Calculated properties

Q: What does HISS give for fluorine incorporated in place of oxygen in an amorphous oxide of In, Ga and Zn in the atomic ratio 3:2:1 (at an O site originally bonded to Ga at 1.88 Å, Zn at 2.15 Å, In at 2.17 Å, Ga at 2.25 Å) (remark: a learned potential made the glass; not checked against measurements; one site in one model)?
A: The charge-state transition level (+/-) under the CBM is -0.13 eV.